Calculated properties

amorphous Ga-Zn oxide (Ga:Zn = 1:1), Ga atom (bonded to 4 O; to 5 O without the defect; 1.92 Å from the defect) at an O vacancy (charge +2; the missing O was bonded to 2 Ga and 2 Zn; nearest metals Ga at 1.9 Å, Zn at 2.2 Å, Zn at 2.3 Å, Ga at 3.3 Å and Zn at 3.6 Å)
functional: HSE06 on r2SCAN geometries
remark: such values missed their lab check; a learned potential made the glass; includes a lasting rearrangement of the glass
quadrupole coupling C_Q of ⁷¹Ga: -20.6 MHz

Nb in place of one Pt atom 1.0 Å below the Si-terminated PtSi(011) surface, axes b < a < c
functional: RPBE on rescaled rev-vdW-DF2 geometries
remark: the same calculation in rev-vdW-DF2 missed its lab check on pure metals
substitution energy (Nb taken from solid Nb, Pt returned to solid Pt): 1.23 eV
segregation energy (from the like site 4.0 Å deep, negative if this site is favored): 0.40 eV

initially bare α-MoO3(010), after adsorbing 7.0 HBr per nm², reaction HBr(g) → HBr(surface, split or whole), 1.29 nm² cell
functional: r2SCAN+rVV10
remark: not checked against measurements; a rebuilt layer, which a real surface needn't reach; the slab may be too thin
mean reaction energy (from zero up to this coverage): -0.53 eV
mean reaction energy (from 5.4 per nm² up to this coverage): -0.87 eV

GeSi<sub>3</sub> (space group P-4m2), Ag-on-Ge substitution (Ag<sub>Ge</sub>), ordered alloy
functional: DD-RSH-CAM
remark: this method missed its lab check on levels
zero phonon line (electron capture at charge +1): 0.57 eV
relaxation energy (electron capture at charge +1): 0.11 eV
mean phonon energy (electron capture at charge +1): 29 meV
lower bound on the Huang Rhys factor (electron capture at charge +1): 3.7
classical barrier to nonradiative capture (electron capture at charge +1): 0.49 eV
emission peak if radiative (electron capture at charge +1): 0.46 eV